Relaxed structures from a DFT study of these cases:
- the reaction CaCl2(NH3)* + NH3(g) → CaCl2(NH3)2* at a top Ca atom (originally bonded to 5 O) on bare CaO(100)
- the reaction CaCl2(NH3)2* + 2 H* (on O) → Ca vacancy holding 2 H + CaCl2(NH3)2(g) at a top Ca atom (originally bonded to 5 O) on bare CaO(100)
- the reaction Ca* + 2 HCl(g) + 2 NH3(g) → Ca vacancy holding 2 H + CaCl2(NH3)2(g) at a top Ca atom (originally bonded to 5 O) on bare CaO(100)
- the etch reaction CaO(s) + 2 HCl(g) + 2 NH3(g) → CaCl2(NH3)2(g) + H2O(g) of bulk CaO (Fm-3m)
- a top Ca atom (originally bonded to 5 O) carrying 2 Cl and 1 NH3 (the surface has 2 H on its O atoms) on bare CaO(100)
- a top Ca atom (originally bonded to 5 O) carrying 2 Cl and 2 NH3 (the surface has 2 H on its O atoms) on bare CaO(100)

They can include metastable forms and reference structures, such as a clean host or a free molecule. Learned potentials proposed many of the starting structures, and made any amorphous part.

A slab (48 Ca, 2 Cl, 8 H, 2 N and 48 O atoms), relaxed in r2SCAN+rVV10 with the first 24 atoms held:
108
Lattice="12.1866 0 0 4.6871 11.2492 0 0 0 27.5" pbc="T T F"
O 0 0.001 6.023
Ca 9.844 0.47 6
O 7.499 0.938 6.024
Ca 5.157 1.407 6
O 2.812 1.876 6.024
Ca 12.656 2.345 6
O 10.311 2.813 6.023
Ca 7.969 3.282 6
O 5.623 3.75 6.023
Ca 3.282 4.218 6.001
O 13.123 4.688 6.023
Ca 10.781 5.157 6.001
O 8.436 5.625 6.024
Ca 6.093 6.094 6
O 3.749 6.563 6.024
Ca 13.593 7.032 6
O 11.249 7.5 6.023
Ca 8.906 7.969 6
O 6.562 8.437 6.024
Ca 4.219 8.906 6.001
O 14.061 9.375 6.024
Ca 11.718 9.844 6
O 9.374 10.313 6.023
Ca 7.031 10.781 6
O 9.844 0.477 8.345
O 7.965 3.269 8.341
Ca 8.44 5.626 8.34
O 6.082 6.096 8.346
O 13.589 7.032 8.348
O 8.908 7.983 8.35
Ca 0.002 0.003 8.363
Ca 7.5 0.942 8.36
O 5.157 1.407 8.357
Ca 2.813 1.874 8.365
O 12.656 2.342 8.36
Ca 10.319 2.829 8.368
Ca 5.625 3.763 8.363
O 3.281 4.216 8.356
Ca 13.108 4.692 8.374
O 10.791 5.154 8.355
Ca 3.759 6.56 8.37
Ca 11.245 7.485 8.37
Ca 6.56 8.424 8.367
O 4.22 8.91 8.35
Ca 14.059 9.374 8.356
O 11.717 9.843 8.351
Ca 9.374 10.31 8.366
O 7.033 10.776 8.355
O 8.443 5.623 10.61
Ca 9.84 0.467 10.731
Ca 7.981 3.331 10.705
Ca 3.28 4.232 10.738
Ca 13.582 7.031 10.736
Ca 8.903 7.912 10.732
Ca 4.211 8.896 10.733
Ca 11.713 9.844 10.741
O 0.011 -0.001 10.766
O 7.501 0.962 10.782
Ca 5.171 1.413 10.754
O 2.815 1.876 10.775
Ca 12.656 2.352 10.756
O 10.311 2.821 10.807
O 5.625 3.754 10.791
O 13.115 4.685 10.785
Ca 6.16 6.08 10.823
O 3.745 6.562 10.763
O 11.232 7.498 10.805
O 6.569 8.428 10.795
O 14.06 9.374 10.752
O 9.371 10.3 10.795
Ca 7.041 10.768 10.752
Ca 10.709 5.174 10.87
O 9.852 0.441 13.032
O 11.727 9.884 13.048
Ca 7.512 0.884 13.146
O 5.168 1.415 13.102
Ca 2.816 1.86 13.106
O 12.681 2.314 13.138
O 7.912 3.221 13.075
Ca 5.543 3.794 13.116
O 3.268 4.197 13.102
Ca 13.176 4.71 13.119
Ca 3.713 6.585 13.115
O 13.608 7.05 13.052
O 8.896 8.07 13.131
Ca 6.475 8.427 13.113
O 4.215 8.923 13.079
Ca 14.082 9.392 13.114
Ca 9.392 10.379 13.144
O 7.04 10.764 13.095
Ca 4.7 11.221 13.112
Ca 10.373 2.685 13.166
O 5.949 6.123 13.166
Ca 11.375 7.583 13.2
H 8.172 4.112 13.345
O 10.895 5.124 13.281
H 8.79 7.171 13.469
H 7.194 5.844 14.468
H 12.726 3.069 15.009
N 7.883 5.681 15.252
Ca 10.384 5.175 15.37
H 7.571 4.839 15.734
N 12.642 3.787 15.754
Cl 9.633 2.675 15.927
H 7.744 6.445 15.909
Cl 11.024 7.635 15.984
H 13.576 4.046 16.054
H 12.208 3.296 16.532

A slab (48 Ca, 2 Cl, 8 H, 2 N and 48 O atoms), relaxed in r2SCAN+rVV10 with the first 24 atoms held:
108
Lattice="12.1866 0 0 4.6871 11.2492 0 0 0 27.5" pbc="T T F"
O 0 0.001 6.023
Ca 9.844 0.47 6
O 7.499 0.938 6.024
Ca 5.157 1.407 6
O 2.812 1.876 6.024
Ca 12.656 2.345 6
O 10.311 2.813 6.023
Ca 7.969 3.282 6
O 5.623 3.75 6.023
Ca 3.282 4.218 6.001
O 13.123 4.688 6.023
Ca 10.781 5.157 6.001
O 8.436 5.625 6.024
Ca 6.093 6.094 6
O 3.749 6.563 6.024
Ca 13.593 7.032 6
O 11.249 7.5 6.023
Ca 8.906 7.969 6
O 6.562 8.437 6.024
Ca 4.219 8.906 6.001
O 14.061 9.375 6.024
Ca 11.718 9.844 6
O 9.374 10.313 6.023
Ca 7.031 10.781 6
O 9.844 0.475 8.347
O 12.655 2.343 8.348
O 7.967 3.271 8.349
Ca 8.443 5.624 8.347
O 6.086 6.094 8.349
O 13.588 7.034 8.347
O 8.909 7.982 8.35
O 4.22 8.907 8.348
Ca 0.002 0.003 8.362
Ca 7.502 0.94 8.361
O 5.159 1.408 8.355
Ca 2.812 1.877 8.363
Ca 10.32 2.829 8.369
Ca 5.623 3.762 8.366
O 3.281 4.215 8.354
Ca 13.107 4.693 8.376
O 10.786 5.156 8.355
Ca 3.755 6.557 8.37
Ca 11.249 7.484 8.369
Ca 6.558 8.426 8.363
Ca 14.06 9.372 8.36
O 11.716 9.843 8.351
Ca 9.375 10.313 8.362
O 7.033 10.776 8.352
O 8.44 5.625 10.637
Ca 9.847 0.475 10.739
Ca 5.166 1.415 10.747
Ca 12.656 2.362 10.749
Ca 7.991 3.322 10.71
Ca 3.261 4.229 10.746
Ca 13.577 7.016 10.748
Ca 8.909 7.924 10.712
Ca 4.205 8.898 10.73
Ca 11.718 9.838 10.741
Ca 7.035 10.775 10.746
O 7.503 0.961 10.783
O 2.823 1.87 10.766
O 10.305 2.823 10.807
O 5.635 3.751 10.796
O 13.109 4.69 10.781
Ca 6.151 6.079 10.814
O 3.747 6.56 10.762
O 11.233 7.501 10.809
O 6.569 8.428 10.792
O 14.061 9.378 10.756
O 9.373 10.3 10.79
O 4.694 11.242 10.761
Ca 10.722 5.169 10.878
O 9.842 0.453 13.052
Ca 7.51 0.884 13.124
O 5.171 1.409 13.099
Ca 2.797 1.863 13.106
O 12.687 2.299 13.057
O 7.943 3.239 13.138
Ca 5.531 3.777 13.107
O 3.286 4.195 13.087
Ca 3.699 6.577 13.106
O 13.611 7.064 13.057
O 8.896 8.027 13.137
Ca 6.465 8.443 13.105
O 4.213 8.924 13.077
Ca 14.089 9.394 13.113
O 11.718 9.883 13.058
Ca 9.387 10.373 13.127
O 7.047 10.752 13.094
Ca 4.701 11.237 13.111
Ca 10.425 2.694 13.207
H 8.134 4.187 13.181
Ca 13.168 4.672 13.236
O 5.949 6.122 13.162
H 8.718 7.077 13.192
Ca 11.393 7.573 13.211
O 10.827 5.146 13.288
H 6.904 5.934 14.49
Ca 9.936 5.321 15.239
N 7.529 5.812 15.364
N 13.182 4.683 15.81
H 7.1 5.081 15.927
H 7.423 6.659 15.918
Cl 10.222 2.848 16.035
Cl 11.126 7.508 16.034
H 12.558 3.972 16.189
H 1.918 4.493 16.186
H 12.888 5.583 16.189

A slab (48 Ca, 2 Cl, 8 H, 2 N and 48 O atoms), relaxed in r2SCAN+rVV10 with the first 24 atoms held:
108
Lattice="12.1866 0 0 4.6871 11.2492 0 0 0 27.5" pbc="T T F"
O 0 0.001 6.023
Ca 9.844 0.47 6
O 7.499 0.938 6.024
Ca 5.157 1.407 6
O 2.812 1.876 6.024
Ca 12.656 2.345 6
O 10.311 2.813 6.023
Ca 7.969 3.282 6
O 5.623 3.75 6.023
Ca 3.282 4.218 6.001
O 13.123 4.688 6.023
Ca 10.781 5.157 6.001
O 8.436 5.625 6.024
Ca 6.093 6.094 6
O 3.749 6.563 6.024
Ca 13.593 7.032 6
O 11.249 7.5 6.023
Ca 8.906 7.969 6
O 6.562 8.437 6.024
Ca 4.219 8.906 6.001
O 14.061 9.375 6.024
Ca 11.718 9.844 6
O 9.374 10.313 6.023
Ca 7.031 10.781 6
O 9.844 0.473 8.346
O 7.966 3.271 8.346
Ca 8.441 5.626 8.341
O 6.084 6.095 8.346
O 13.588 7.031 8.348
O 8.909 7.985 8.345
O 4.22 8.908 8.349
Ca 0.003 0.002 8.363
Ca 7.501 0.943 8.363
O 5.157 1.409 8.357
Ca 2.813 1.875 8.366
O 12.655 2.343 8.361
Ca 10.317 2.828 8.371
Ca 5.626 3.762 8.365
O 3.279 4.214 8.356
Ca 13.108 4.691 8.376
O 10.79 5.154 8.356
Ca 3.759 6.557 8.37
Ca 11.247 7.485 8.368
Ca 6.559 8.425 8.364
Ca 14.059 9.372 8.356
O 11.716 9.844 8.351
Ca 9.375 10.313 8.363
O 7.033 10.778 8.354
O 8.445 5.632 10.612
Ca 9.837 0.466 10.732
Ca 7.984 3.339 10.722
Ca 3.28 4.229 10.742
Ca 13.581 7.029 10.738
Ca 8.905 7.921 10.714
Ca 4.209 8.895 10.732
Ca 11.714 9.841 10.742
O 0.01 0 10.767
O 7.502 0.962 10.787
Ca 5.173 1.414 10.755
O 2.815 1.873 10.776
Ca 12.657 2.35 10.756
O 10.31 2.82 10.809
O 5.626 3.755 10.793
O 13.113 4.683 10.789
Ca 6.159 6.08 10.823
O 3.745 6.558 10.763
O 11.234 7.497 10.806
O 6.566 8.428 10.791
O 14.06 9.37 10.752
O 9.373 10.302 10.791
Ca 7.038 10.768 10.751
Ca 10.709 5.175 10.87
O 9.852 0.434 13.031
O 5.162 1.404 13.101
Ca 2.818 1.854 13.108
O 12.679 2.307 13.139
O 7.907 3.2 13.084
Ca 5.546 3.792 13.121
O 3.268 4.194 13.104
Ca 13.173 4.706 13.125
Ca 3.714 6.579 13.117
O 13.607 7.046 13.057
O 8.894 8.045 13.115
Ca 6.47 8.422 13.116
O 4.211 8.919 13.077
Ca 14.084 9.388 13.112
O 11.723 9.874 13.053
Ca 9.389 10.368 13.135
O 7.043 10.752 13.098
Ca 4.698 11.219 13.113
Ca 7.51 0.873 13.155
Ca 10.373 2.682 13.162
O 5.946 6.119 13.166
Ca 11.375 7.576 13.209
O 10.893 5.122 13.286
H 8.792 7.099 13.289
H 8.142 4.036 13.504
H 7.225 5.966 14.47
H 12.719 3.064 15.02
N 7.937 5.918 15.248
Ca 10.37 5.156 15.374
H 8.126 6.878 15.532
N 12.633 3.783 15.761
Cl 9.617 2.664 15.905
H 7.459 5.484 16.034
Cl 11.016 7.618 15.997
H 13.568 4.047 16.059
H 12.204 3.294 16.543

A slab (48 Ca, 2 Cl, 8 H, 2 N and 48 O atoms), relaxed in r2SCAN+rVV10 with the first 24 atoms held:
108
Lattice="12.1866 0 0 4.6871 11.2492 0 0 0 27.5" pbc="T T F"
O 0 0.001 6.023
Ca 9.844 0.47 6
O 7.499 0.938 6.024
Ca 5.157 1.407 6
O 2.812 1.876 6.024
Ca 12.656 2.345 6
O 10.311 2.813 6.023
Ca 7.969 3.282 6
O 5.623 3.75 6.023
Ca 3.282 4.218 6.001
O 13.123 4.688 6.023
Ca 10.781 5.157 6.001
O 8.436 5.625 6.024
Ca 6.093 6.094 6
O 3.749 6.563 6.024
Ca 13.593 7.032 6
O 11.249 7.5 6.023
Ca 8.906 7.969 6
O 6.562 8.437 6.024
Ca 4.219 8.906 6.001
O 14.061 9.375 6.024
Ca 11.718 9.844 6
O 9.374 10.313 6.023
Ca 7.031 10.781 6
O 9.845 0.474 8.345
Ca 8.44 5.625 8.344
O 6.082 6.096 8.346
O 13.585 7.033 8.349
O 4.221 8.907 8.346
O 11.716 9.841 8.35
Ca 0.003 0 8.358
Ca 7.502 0.947 8.366
O 5.159 1.41 8.355
Ca 2.816 1.875 8.36
O 12.654 2.344 8.351
Ca 10.311 2.829 8.372
O 7.967 3.27 8.359
Ca 5.633 3.763 8.366
O 3.281 4.215 8.353
Ca 13.107 4.691 8.371
O 10.792 5.154 8.359
Ca 3.759 6.558 8.366
Ca 11.239 7.485 8.37
O 8.909 7.983 8.36
Ca 6.566 8.424 8.366
Ca 14.058 9.374 8.354
Ca 9.373 10.308 8.368
O 7.033 10.778 8.351
O 8.445 5.624 10.599
Ca 9.84 0.471 10.731
Ca 5.174 1.422 10.747
Ca 12.66 2.346 10.735
Ca 3.279 4.229 10.732
Ca 13.58 7.026 10.731
Ca 4.209 8.897 10.724
O 14.059 9.37 10.748
Ca 11.708 9.838 10.732
Ca 7.042 10.772 10.747
O 7.504 0.955 10.783
O 2.82 1.877 10.762
O 10.308 2.825 10.814
Ca 7.991 3.349 10.77
O 5.635 3.759 10.794
O 13.111 4.687 10.782
Ca 6.156 6.082 10.817
O 3.733 6.562 10.752
O 11.23 7.49 10.813
Ca 8.897 7.901 10.769
O 6.569 8.427 10.791
O 9.374 10.308 10.79
O 4.696 11.246 10.754
Ca 10.707 5.169 10.867
O 9.861 0.439 13.038
O 11.733 9.856 13.043
Ca 7.511 0.837 13.13
O 5.161 1.431 13.095
Ca 2.806 1.868 13.1
O 12.682 2.316 13.075
O 7.889 3.162 13.124
Ca 5.545 3.805 13.103
O 3.265 4.201 13.088
Ca 13.174 4.669 13.112
O 5.886 6.139 13.147
Ca 3.689 6.583 13.1
O 13.591 7.049 13.075
O 8.87 8.121 13.123
Ca 6.466 8.418 13.097
O 4.204 8.926 13.07
Ca 14.091 9.391 13.095
Ca 9.388 10.421 13.133
O 7.033 10.774 13.09
Ca 4.706 11.227 13.099
Ca 10.42 2.696 13.165
Ca 11.375 7.564 13.167
O 10.926 5.118 13.329
H 8.087 3.341 14.054
H 8.985 7.878 14.053
H 6.845 5.942 14.507
Ca 9.847 5.336 15.197
N 7.425 5.821 15.404
Cl 9.384 2.772 15.841
Cl 10.375 7.893 15.843
H 6.977 5.092 15.955
H 7.307 6.668 15.955
H 12.068 4.118 16.96
N 11.594 5.013 16.996
H 12.289 5.752 17.011
H 11.125 5.045 17.895

A molecule (1 Ca, 2 Cl, 6 H and 2 N atoms), relaxed in r2SCAN+rVV10:
11
pbc="F F F"
Ca -0.512 0.642 -0.234
Cl -2.421 -0.366 -1.535
Cl 0.512 2.756 0.677
N -1.167 -0.889 1.605
H -1.978 -1.289 1.137
H -1.502 -0.426 2.443
H -0.595 -1.665 1.919
N 1.658 0.274 -1.384
H 1.612 0.299 -2.398
H 2.295 -0.478 -1.148
H 2.098 1.141 -1.082
